Simulation summary

clean W(100), one impact of a neutral 15 eV He atom, incident along the normal, on a line that passes 0.90 Å from W at the top and 1.31 Å from W 1.5 Å below the top, slab at 0 K, at the moment of the greatest force on the projectile by RPBE on r2SCAN geometries (remark: not checked against measurements; one trajectory, not a mean) => potential energy (relative to the slab at rest and the projectile far away) 9.29 eV
Cl-terminated Si(100)-(2×1) (one Cl per dimer atom), one impact of a neutral 50 eV Ar atom, incident at 55° from the normal, on a line that passes 1.76 Å from Cl 1.9 Å above the top and 0.50 Å from Cl 1.9 Å above the top, slab at 0 K, at the moment of the greatest force on the projectile by PBEsol on r2SCAN geometries (remark: not checked against measurements; one trajectory, not a mean) => potential energy (relative to the slab at rest and the projectile far away) 20.41 eV
bare Pt(111), one impact of a neutral 6.8 eV Xe atom, incident at 30° from the normal, on a line that passes 1.53 Å from Pt at the top and 1.72 Å from Pt at the top, slab at 0 K, at the moment of the greatest force on the projectile by r2SCAN meta-GGA (remark: not checked against measurements; one trajectory, not a mean) => potential energy (relative to the slab at rest and the projectile far away) 2.96 eV